DFT results

When VMn2NiAs2 (Pmc21) is calculated with DFT-r2SCAN, the mass density is 7.17 g cm⁻³, the E_hull (compound itself excluded from the hull) is 56 meV atom⁻¹, the cohesion energy is 4.01 eV per atom and the electronic DOS g(EF) is 0.19 per eV per atom.